Calculated properties

crystal & symmetry & case & method & result \\
\hline
BaPbTi2O6 & I4mm & - & r²SCAN & maximum zone-centre phonon frequency ω_max of the modelled cell 807.0 cm-1 \\
w-BN & P63mc & (10-10) surface, 8.8 Å film & RPBE & ionization potential (IP) 6.25 eV \\